Simulation summary

- Sc-substituted rutile TiO₂ with interstitial hydrogen (8-f.u. supercell, 2 Sc_Ti, 2 H_i), lowest arrangement found, stress-free, space group P1, the ideal rutile cell's axes a ≤ b: DFT (PBEsol) (remark: not checked against measurements) lattice parameter a 4.566 Å, b-axis length 4.770 Å, unit-cell dimension c 3.013 Å, unit-cell volume per formula unit (V/Z) 32.81 Å³, largest absolute difference between a cell angle and 90° 0.4 deg
- (Be, O)-codoped AlN in the layered hexagonal structure (buckling fixed at zero, 4.17% cation and 4.17% anion substitution, respectively), stress-free, one quasi-random Al46Be2N46O2 cell: HSE06 on r²SCAN+rVV10 geometries (remark: this method missed its lab check) calculated band gap (counting any defect levels) 4.76 eV
- amorphous InGaZnO₄, Ga atom (bonded to 5 O; to 6 O without the defect; 2.49 Å from the defect) at an O vacancy holding one H (charge -1; as H on metal; the missing O was bonded to 1 In and 3 Ga; nearest metals Ga at 2.0 Å, Ga at 2.2 Å, Ga at 2.5 Å, In at 2.5 Å and In at 2.9 Å): HSE06 on r²SCAN geometries (remark: such values missed their lab check; a learned potential made the glass; metals trap two of the electrons, and in HSE06 such forms are almost never as stable as charge +1) ⁷¹Ga C_Q 19.0 MHz
- gas-phase ion-pair formation e⁻ + Nb(NMe2)2 → Nb(NMe2)⁺ + NMe2⁻ + e⁻: r²SCAN-D4//ωB97X-D3(BJ) (remark: not checked against measurements) minimum energy thermochemically required for the reaction at 0 K 9.09 eV